DFT results

Compound & Symmetry & System & Method & Result \\
\hline
trigonal ZrTa & P-3m1, #164 & - & DFT (PBE) & lowest optical phonon at the zone centre (negative if imaginary) -85.24 cm⁻¹ \\
orthorhombic TiWO4 & Cmmm, #65 & - & DFT (PBE) & lowest optical phonon at the zone centre (negative if imaginary) 148.7 cm⁻¹ \\
trigonal InGaAlSb3 & P3m1, #156 & under biaxial strain of +1.5% in the (0001) plane, other dimensions fixed & DFT (PBE) & lowest optical phonon at the zone centre (negative if imaginary) 35.45 cm⁻¹ \\
trigonal Ga4PAs2Sb & P3m1, #156 & - & r2SCAN meta-GGA & lowest optical phonon at the zone centre (negative if imaginary) 39.71 cm⁻¹ \\
orthorhombic SrCu2O3 & Cmmm, #65 & at 1.5 GPa & r2SCAN meta-GGA & lowest optical phonon at the zone centre (negative if imaginary) 126.1 cm⁻¹ \\
tetragonal YPbPO & P4/mmm, #123 & - & DFT (PBE) & lowest optical phonon at the zone centre (negative if imaginary) -225.6 cm⁻¹ \\
trigonal VNbCN & P3m1, #156 & - & PET-OMAD-S (machine-learned potential) & lowest optical phonon at the zone centre (negative if imaginary) 228.2 cm⁻¹ \\
hexagonal Ta2NbP3 & P-62m, #189 & - & PET-OMat-S (machine-learned potential) & lowest optical phonon at the zone centre (negative if imaginary) 18.13 cm⁻¹ \\
cubic Hf6GaPb & Pm-3, #200 & - & MACE-MPA-0 (machine-learned potential) & lowest optical phonon at the zone centre (negative if imaginary) 51.55 cm⁻¹ \\
rhombohedral ordered HgSe0.5Te0.5 & R3m, #160 & - & PBE+D4 & lowest optical phonon at the zone centre (negative if imaginary) 14.65 cm⁻¹ \\
hcp Cu & P63/mmc & - & DFT (PBE) & lowest optical phonon at the zone centre (negative if imaginary) 101.3 cm⁻¹ \\
monoclinic ordered Sc0.625Al0.375N & Pm, #6 & - & PET-OMat-S (machine-learned potential) & lowest optical phonon at the zone centre (negative if imaginary) 146.1 cm⁻¹ \\
cadmium chromium sulfide thiospinel & - & biaxial ε∥ = -1%, (001) plane & PET-OMat-S (machine-learned potential) & lowest optical phonon at the zone centre (negative if imaginary) 88.62 cm⁻¹ \\
D03 Fe3Ga & Fm-3m, #225 & - & DFT (PBEsol) & lowest optical phonon at the zone centre (negative if imaginary) 212.3 cm⁻¹ \\
rhombohedral Nb2Co3Ag & R-3m, #166 & - & MACE-MPA-0 (machine-learned potential) & lowest optical phonon at the zone centre (negative if imaginary) -35.94 cm⁻¹ \\
ScAlN2 & R-3m & - & DFT (PBEsol) & lowest optical phonon at the zone centre (negative if imaginary) 217.2 cm⁻¹; mean electronic relative permittivity 8.106 \\